Computed values

Task: estimate the HSE06+D3(BJ) result for C4H10Se [P21] (at 2 GPa) (remark: doubtful: the cell isn't fully relaxed).
Answer: volume 8 Å³/atom